First-principles data

Formula	Space group	System	Method	Result
Co$_3$IrN	Pm-3m, cubic	-	DFT-PBEsol	DOS within ~0.2 eV of E$_F$ 1.363 states/eV per atom; spin polarisation near the Fermi level -45.47 %; maximum local spin moment 1.344 Bohr magnetons
NiRu3Co2	Amm2	+4.5% biaxial strain in the (100) plane	DFT (r2SCAN)	DOS within ~0.2 eV of E$_F$ 1.081 states/eV per atom; spin polarisation near the Fermi level -7.75 %; maximum local spin moment 1.920 Bohr magnetons; strain energy 60.77 meV per atom; average in-plane stress (σ$_{xx}$ + σ$_{yy}$)/2 (tensile > 0) 15.79 GPa